First-principles data

Calculations on Pd7Se6 [P4/mmm] with DFT (r2SCAN) yield a calculated band gap of 0.00 eV.

With DFT (r2SCAN), we obtain for Fe2Co3Ga [P-3m1] a shear modulus μ of 112 GPa and an E of 286 GPa.